First-principles data

In3NAsSb [Cm, #8], (010) surface plane, 6.1 Å film by DFT (LDA) => electron affinity χ 4.4 eV
HfPt2S3Se3 [Cm, #8] by r²SCAN+D3(BJ) => direction-averaged hole mass mh (harmonic mean) 0.381 m_e
Cd3ZnS2Te2 [Pm, #6], I substituting for S (IS) (next to 4 Cd), 1 in 8 by hybrid DFT (HSE06) (remark: doubtful: it includes the strain energy of another functional's geometry) => ΔE_sub 1.6 eV
CsAgSnCl6 [P312, #149], neutral Xe interstitial defect (Xe_{i}), 27-atom cell, from the pure elements by DFT (PBEsol) => formation energy E_f 0.6 eV